* bixbyite yttrium(III) oxide, Si-vacancy pair (Si_Y–Vac_O), +3 charge state, on the yttrium site with 6 oxygen neighbors between 2.25 and 2.33 Å: r²SCAN (remark: such values missed their lab check, which had only other elements) initial-state Y 3d binding-energy shift from the perfect crystal (one atom 2.8 Å from the defect's centre) 1.15 eV, initial-state Y 3d binding-energy shift from the perfect crystal (one atom 2.9 Å from the defect's centre, the lower in value of 2 sorts there) 1.12 eV, initial-state Y 3d binding-energy shift from the perfect crystal (one atom 2.9 Å from the defect's centre, the higher in value of 2 sorts there) 1.29 eV, initial-state Y 3d binding-energy shift from the perfect crystal (one atom 4.6 Å from the defect's centre) 0.50 eV